Computed values

According to HSE06@PBE, ordered Cd₀.₅Zn₀.₅Sn₂O₅ in Amm2 (+1% isotropic strain within the (010) plane) has a calculated smallest direct gap of 2.556 eV.
At the GGA-PBEsol level, GeO₆Si₂ in C222 (-1% isotropic strain within the (100) plane) (remark: doubtful) shows a directional harmonic mean hole mass ⟨1/m_h*⟩⁻¹ of 2.752 m_e.